* am-InGaZnO4, O atom (bonded to 1 In, 1 Ga and 2 Zn; 3.68 Å from the defect) at interstitial H (charge +1; as a hydroxyl; nearest metals Zn at 2.5 Å, Zn at 2.5 Å, In at 2.6 Å, In at 2.8 Å and In at 3.1 Å): LAK on r²SCAN geometries (remark: such values missed their lab check; a learned potential made the glass; includes a lasting rearrangement of the glass) C_Q (e²qQ/h) of ¹⁷O 3.08 MHz
* aqueous [Ni(C2H6O7P2)(H2O)4], octahedral, triplet, ligand bound by 2 phosphoryl O, protonated at alcohol O and phosphoryl O ×2; ligand, in any protonation state: 1-hydroxyethane-1,1-diphosphonate: B3LYP-D4/C-PCM with 12 explicit outer waters mean coordination bond length ⟨Ni–O(phosphoryl)⟩ 2.087 Å, average Ni–OH₂ bond length 2.107 Å, hydrogen-bond number N_HB (donor: solute, acceptor: outer waters) 7, n_HB accepted from outer-shell waters 7
* atomic N on the Ru(0001) surface, the most weakly bound atom of an adsorbed layer of 10.5 N atoms/nm² (6 per cell), with the others left on the surface, most stable site: rev-vdW-DF2 (remark: metastable, as a structure with two adatoms bonded lies lower) lowest of the three N normal-mode frequencies in a rigid host 518 cm-1, middle of the three vibrational frequencies of N (host atoms fixed) 521 cm-1, wavenumber ν̃ of the highest of three localised nitrogen vibrations in a static lattice 572 cm-1
* w-GaN with 2.08% As on the anion sublattice, variable-cell relaxation to zero stress, Ga48N47As supercell, single-domain state: PBEsol (remark: the same calculation in r2SCAN+rVV10 missed its lab check) piezoelectric coefficient d33 2.6 pm/V, piezoelectric coefficient d31 -1.4 pm/V, piezoelectric coefficient d15 -3.1 pm/V, clamped-film piezoelectric coefficient d33,f along c 1.91 pm/V
* magnesium oxide (MgO), Y at the Mg position, +1 charge state, 1 × 10²⁰ defects per cm³, excluding phonon scattering by free carriers: PBEsol (partly with r²SCAN force constants) + T-matrix and Boltzmann transport (remark: the same calculation in r2SCAN missed its lab check on dopants that give free carriers) lattice thermal conductivity κ_L at 300 K in the mass-only approximation for defect scattering 44.9 W/(m·K)
* gas-phase reaction SiMe3(NHMe) → SiHMe3 + HN=CH2: PBE0-D3(BJ) (remark: not checked against measurements) heat of reaction at 298 K (ΔH, negative if exothermic) 173.2 kJ mol⁻¹, molar reaction entropy Δ_rS_m at 298 K and 1 bar 144 J/(mol K)
* the gas-phase reaction MoOCl4 + Si(OH)(OSiH3)3 → MoO(OH)Cl3 + SiCl(OSiH3)3, second reactant: a molecular model of a lone silanol; surface modeled: silica: ωB97X-D3(BJ) first reactant's reacting Mo–Cl bond length 2.27 Å, Mo–Cl Mayer bond order in the first reactant (reacting bond) 1.09, Mo partial charge in the first reactant (Hirshfeld scheme) 0.82 e, internuclear distance of the reacting Si–O bond in the second reactant 1.63 Å, MBO of the reacting Si–O bond in reactant 2 1.34, Hirshfeld charge q(Si) at the reaction centre of the second reactant 0.61 e
* hydroxylated β-Ga2O3(010), with 5.8 terminal OH and 5.8 bridging OH per nm², reaction O-H* + Hf(NEtMe)4 → O-Hf(NEtMe)3* + HNEtMe (first ligand exchange), 1.37 nm² cell: rev-vdW-DF2//r²SCAN+rVV10 (remark: not checked against measurements) E_ads before reaction (negative = bound) -1.41 eV, reaction energy after desorption of the gaseous product, relative to the separated reactants -1.34 eV, overall reaction energy at the best site found, separated reactants to separated products -1.83 eV, reaction energy excluding product desorption (separated reactants to adsorbed products) -2.08 eV, E_des of the gaseous product 0.74 eV